8H-silicon carbide (P6$_{3}$mc) ((0001) biaxial strain, ε = +0.75%) was studied in r2SCAN, where its calculated band gap equals 2.1 eV. As measured, unstrained SiC (8H, P63mc) has a band gap of 2.86 eV (indirect, exciton gap).

Within PBE+D3(BJ), Hf2VS6 (C2/m) (+1.2% biaxial strain in the (010) plane) is found to have a calculated band gap of 0.0 eV.

VRuO$_{4}$ (Cmmm) (uniaxial [001] strain of +1.2%) was studied in PBE, where its calculated band gap equals 0.0 eV.

Zn$_{2}$GaAl$_{3}$O$_{8}$ (R-3m) (using the Zn$_{2}$InAl$_{3}$O$_{8}$ cell parameters) was studied in HSE06, where its calculated band gap equals 4.9 eV.

A nanosheet of Sb$_{2}$SeTe$_{2}$ (strained +1.2% along both in-plane axes) was studied in HSE06, where its calculated band gap equals 0.9 eV.

Within HSE06@PBE, CdZnGa$_{4}$O$_{8}$ (F-43m) is found to have a calculated band gap of 3.6 eV.

Within PBEsol, CrH2 (Fm-3m) (remark: not the ground state) is found to have a calculated band gap of 0.0 eV.

In$_{4}$S$_{5}$Se (C2) (2 GPa) was studied in MS2, where its calculated band gap equals 0.7 eV.

Within PBEsol, Ti5SiN8 (F-43m) (-1% biaxial strain in the (001) plane) is found to have a calculated band gap of 0.3 eV.

Ba$_{2}$InGaO$_{4}$F$_{2}$ (I4/mmm) was studied in PBEsol, where its calculated band gap equals 1.5 eV.

SbBN$_{2}$ (C2/m) ((100) biaxial strain, ε = -1.2%) was studied in B3LYP, where its calculated band gap equals 1.0 eV.

SiH (P-3m1) was studied in GW (G₀W₀@PBE), where its calculated band gap equals 3.0 eV.

Sc4InGaN6 (Cm) was studied in TPSS, where its calculated band gap equals 1.0 eV.

HfScB$_{2}$ (Pmc2$_{1}$) was studied in PBEsol, where its calculated band gap equals 0.0 eV.

AlB$_{3}$N$_{4}$ (Imm2) (2 GPa) was studied in GFN1-xTB (tight binding), where its calculated band gap equals 0.5 eV.

Within r2SCAN, MoAl$_{2}$ (P4/mmm) ((001) biaxial strain, ε = +1.5%) is found to have a calculated band gap of 0.0 eV. Experiment gives unstrained MoAl2 (phase not stated) a band gap of 0 eV (metallic, no gap).

Within PBE, Li$_{2}$TaNbO$_{6}$ (R-3) (8 GPa) is found to have a calculated band gap of 3.0 eV.

SrCaAl$_{4}$Si$_{4}$ (P2/m) ((001) biaxial strain, ε = -1%) was studied in revTPSS, where its calculated band gap equals 0.0 eV.

SnCSi$_{2}$O$_{8}$ (C2) was studied in HSE06@PBE, where its calculated band gap equals 4.8 eV.

layered α-lithium aluminate was studied in HSE06@PBE, where its calculated band gap equals 8.3 eV.

Pb$_{2}$AlNbO$_{6}$ (P4/mmm) ((001) biaxial strain, ε = -1%) was studied in HSE06@PBE, where its calculated band gap equals 2.5 eV.

In$_{2}$GaAl$_{2}$P$_{5}$ (Cm) was studied in HSE06@PBE, where its calculated band gap equals 2.2 eV.

Within PBE, RuCo$_{3}$ (R-3m) ((0001) biaxial strain, ε = -1%) is found to have a calculated band gap of 0.0 eV.

Within GW (G₀W₀@PBE), Cs$_{3}$IBr$_{2}$ (P-6m2) is found to have a calculated band gap of 6.0 eV.